Calculated properties

At the level of a mean-field microkinetic model on optB88-vdW//rev-vdW-DF2 (worse than guessing on published processes), thermal ALD of ZrSi2 on Si-terminated ZrSi2(021) (axes c < a < b) from Zr(CH3)2Cp2, then SiHCl3, then H2 (doses: 10 Pa for 2 s then 100 Pa for 10 s then 100 Pa for 10 s, with 5 s purges) (remark: this model missed its lab check; the model has no sink for the precursor's carbon, so any that stays limits growth; some by-products' volatility is assumed; saturation is unsure, as dense layers rebuild the surface; etching, with solid SiC favoured; that may be false, as this functional puts deposition too far uphill) shows a net Si deposition per ALD cycle at 400 °C of -2.6 atoms/nm² and a net Zr deposition per ALD cycle at 400 °C of -1.3 atoms/nm².